Task: estimate the HSE06 result for lead-tin yellow type I (Pb2SnO4) (P4_2/mbc).
Answer: formation energy per atom -1.4 eV atom⁻¹

Q: What does HSE06, as a correction to r2SCAN+rVV10 give for the (110) monoclinic ordered HgIn0.5GaAl0.5S4 surface (C2/m)?
A: The ionisation energy (IE) of the most stable crystal face calculated with HSE06 is 6.71 eV and the HSE06 electron affinity is 4.79 eV.

Task: estimate the HSE06 result for rhombohedral ordered LiTa0.125Nb0.875O3 (R3).
Answer: computed SOC-corrected band gap 4.99 eV

Task: estimate the r²SCAN result for the (021) surface of Zr3Ti2Si3 (Pnma).
Answer: surface energy 1.9 J m-2